Computed values

| formula | symmetry | case | method | remark | vacuum work function [eV] |
|---|---|---|---|---|---|
| tetragonal Sn4CdTe5 | I4 | (110) facet, 13.9-Å-thick slab | LDA | - | 4.5 |
| triclinic GaPdF6 | P-1 | (010) facet, 11.2-Å-thick slab | MS-PBEl | - | 8.7 |
| Pt4Rh4Ru | - | thin (100)-oriented layer, film thickness ~8 Å, plane indexed on the ordered lattice | AM05 | - | 4.6 |
| trigonal WTa2TiN4 | P3m1 | (11-20) facet, 7.2-Å-thick slab | HSE06 | - | 4.5 |
| orthorhombic CV2 | Pbcn | (001) facet, 10.0-Å-thick slab | r²SCAN | - | 3.3 |
| orthorhombic Rh6Zr5Sc | Cmmm | (010) facet, 6.9-Å-thick slab | GGA-PBEsol | - | 4.0 |
| Co2PtNiCu4 | P3m1 | (11-20) surface, 5.1 Å film | r²SCAN | - | 4.6 |
| orthorhombic AlPt6Mg5 | Immm | (001) facet, 18.7-Å-thick slab | OFR2 | - | 4.1 |
| tetragonal AlCuNi2 | I4/mmm | (100) facet, 5.6-Å-thick slab | HSE06 | doubtful | 4.5 |
| monoclinic HfScTe4 | P2/m | nanosheet, number of layers: 1 | r²SCAN | - | 5.8 |
| tetragonal AgAuSc | P4/mmm | (110) facet, 9.9-Å-thick slab | GGA-PBEsol | - | 4.2 |
| Cu5Si | P-62m | (10-10) surface, 11.4 Å film | GGA-PBEsol | - | 4.6 |
| tetragonal MnNb2Si2 | P4/mbm | (100) facet, 12.6-Å-thick slab | HISS | not the ground state | 3.8 |
| monoclinic Sn2InAu8 | C2/m | (001) facet, 12.9-Å-thick slab | r²SCAN | - | 4.5 |
| HfNiGe | F-43m | (110) surface, 6.1 Å film | r²SCAN | - | 4.2 |
| trigonal AlCoRhRu | P3m1 | (11-20) facet, 4.1-Å-thick slab | r²SCAN | - | 4.2 |
| barium | - | thin (0001)-oriented layer, ≈14 Å thick, Ba → Sr substitution at the outermost Ba sites | GGA-PBEsol | - | 2.4 |
| tetragonal Al5Co4Nb | P4/mmm | (110) facet, 8.0-Å-thick slab | HSE06 | - | 4.5 |
| hexagonal NiCo2Ir | P-6m2 | (11-20) facet, 7.8-Å-thick slab | HSE03 | - | 4.3 |
| cubic ZnCu2Zr | Fm-3m | (110) facet, 8.7-Å-thick slab | WC | - | 3.6 |
| rhombohedral Nb2Ti2C3N | R-3m | (11-20) facet, 7.7-Å-thick slab | HSE06 | - | 3.7 |
| monoclinic AgCa5 | C2/m | (100) facet, 12.1-Å-thick slab | vdW-DF2 | - | 1.8 |
| anticotunnite magnesium silicide | - | (010) facet, 10.4-Å-thick slab | r²SCAN | - | 4.0 |
| tetragonal PtWNb6 | I4/mmm | (100) facet, 11.4-Å-thick slab | HSE06 | - | 4.4 |
| tetragonal Al4Ni5Zr | P4/mmm | (110) facet, 4.1-Å-thick slab | HSE06 | - | 4.4 |
| Au3Pd8 | - | thin (100)-oriented layer, approx. thickness: 8 Å, orientation: {510} (parent cubic basis) | OFR2 | - | 5.0 |
| rhombohedral Al4Pt2Co | R-3m | (0001) facet, 13.5-Å-thick slab | GGA-PBEsol | doubtful | 4.3 |
| orthorhombic TiHfSi | Pnma | (010) facet, 3.6-Å-thick slab | r²SCAN+SOC | - | 3.5 |
| tetragonal Ni4Co3V | I4/mmm | (100) facet, 3.4-Å-thick slab | r²SCAN | doubtful | 4.6 |
| hexagonal Rh5W | P-62m | (10-10) facet, 16.3-Å-thick slab | r²SCAN | - | 4.4 |
| mercuric iodide | - | substitutional indium on the mercury site in a sheet, 1 of 8 replaced | GGA-PBEsol | doubtful | 4.8 |
| orthorhombic AlAg4Au | Cmmm | (010) facet, 12.5-Å-thick slab | HSE03 | - | 4.2 |